Task: estimate the r2SCAN+rVV10 result for YCuTe₂ in P3m1.
Answer: mean atomic volume 27.7 Å³ per atom